Relaxed structures from a DFT study of the gas-phase oxidative addition Ir(hfac)(CO)2 + CH3CH2I → Ir(C2H5)(hfac)I(CO)2; hfac: hexafluoroacetylacetonate

They can include metastable forms and fragments. Learned potentials proposed many of the starting structures.

A free molecule (9 C, 6 F, 6 H, 1 I, 1 Ir and 4 O atoms, singlet), relaxed in ωB97X-D3(BJ):
27
pbc="F F F"
Ir -0.767 -0.465 1.064
C 0.568 1.09 1.545
H 1.566 0.722 1.255
H 0.313 1.919 0.864
C 0.588 1.583 2.989
H 1.324 2.395 3.116
H 0.865 0.784 3.697
H -0.389 1.983 3.305
C -0.298 -1.506 2.554
O -0.003 -2.153 3.436
C -2.213 0.318 1.969
O -3.099 0.795 2.49
I -2.374 -2.447 0.139
O 0.792 -1.323 0.023
C 0.954 -1.214 -1.222
C 0.239 -0.435 -2.135
H 0.518 -0.479 -3.184
C -0.78 0.44 -1.752
O -1.264 0.638 -0.605
C -1.422 1.357 -2.817
F -0.993 1.075 -4.055
F -2.752 1.234 -2.796
F -1.109 2.636 -2.55
C 2.153 -2.049 -1.725
F 3.291 -1.537 -1.227
F 2.248 -2.047 -3.062
F 2.045 -3.315 -1.314
